First-principles data

Q: What does r2SCAN give for the HfZr₂MoC₄(11-20) surface (space group R3m, No. 160) (4.8-Å-thick slab)?
A: The γ_surf is 3.34 J/m^2.

Task: estimate the r2SCAN result for Cu₄Zn₂Si₂TeSe₇ (space group P1, No. 1) (well-separated dopants).
Answer: pair interaction energy (negative = attractive) -0.037 eV

Q: What does r2SCAN give for La₃Ga₃Ge (space group Imm2, No. 44)?
A: The volume per atom is 26.1 Å3/atom.

Q: What does rSCAN give for the Heusler Co₂MnGa(110) surface (4.0-Å-thick slab)?
A: The total magnetic moment per atom is 1.65 μ_B/atom.

Q: What does PBEsol give for KRbCd2F6 (space group Fm-3m)?
A: The heat of formation is -2.42 eV per atom.

Q: What does PET-OMAD-S (machine-learned potential) give for Ta5WRu4 (space group P4/mmm) (remark: without LO-TO splitting)?
A: The highest-frequency Γ mode without LO–TO splitting is 206 1/cm.

Q: What does r2SCAN give for a neutral Hf monovacancy (V_{Hf}) (site 2 of 2) in HfMo₂CrN₄ (space group Pm, No. 6) (32-atom host supercell, chemical potentials taken from the elemental phases)?
A: The E_form is 1.89 eV.

Task: estimate the rev-vdW-DF2 result for TeP₂O₆F₂ (space group P-3, No. 147).
Answer: volume per atom 14.4 Å3/atom

Q: What does HISS+SOC give for the SrMg₂PtGa(100) surface (space group I4mm, No. 107) (4.4-Å-thick slab) (remark: doubtful: it includes the strain energy of another functional's geometry)?
A: The γ_surf is 0.81 J/m^2.

Task: estimate the vdW-DF3-opt1 result for a neutral N monovacancy (V_{N}) (next to 2 Hf and 4 Zr) in HfZrCN (space group P4mm, No. 99) (48-atom host supercell, chemical potentials taken from the elemental phases) (remark: doubtful: it includes the strain energy of another functional's geometry).
Answer: E_form 3.88 eV

Q: What does PBEsol give for a neutral Ni monovacancy (V_{Ni}) (4-fold site) in Pt₂Ni₃B₂ (space group C2/m, No. 12) (35 atoms per supercell)?
A: The electronic density of states near the Fermi level (within about 0.4 eV) is 0.595 states/eV per atom.

Q: What does optPBE-vdW give for Sr2VPO7 (space group Cm)?
A: The computed widest DOS gap near the Fermi level EF is 3.159 eV and the computed electronic gap between occupied and empty levels is 3.159 eV.